First-principles data

Crystal; System; Functional; Remark; Shortest bond from adsorbate Rh to surface Rh [Å]; Shortest bond from adsorbate C to surface Rh [Å]; Longest Rh-C bond length within the adsorbate [Å]; Longest C-C bond length within the adsorbate [Å]; Longest C-O bond length within the adsorbate [Å]
Rh(CH2CHCH)(CO)2 on the (111) surface of rhodium precovered with 9.9 oxygen atoms per nm²; lateral cell area: 1.01 nm²; rev-vdW-DF2; "the layer rearranges into a higher form than its reference, and a lower one may exist; the search may have missed a lower arrangement of the layer"; 2.59; 1.99; 2.27; 1.42; 1.17